Computed values

hexagonal Mo1 N2 W1 (space group P-6m2), +1% biaxial strain in the (0001) plane | PBE | volume: 10.4 A^3/atom
rhombohedral Mn2 O6 Sn1 Ti1 (space group R3) | rigid-ion Morse (force field) | volume: 11.7 A^3/atom
CoNiGeSi (space group Pmn21) | PET-OMat-S (machine-learned potential) | volume: 12.7 A^3/atom
monoclinic Co1 Cu2 Mn3 O8 (space group P2/c) | PBE+U | volume: 10.8 A^3/atom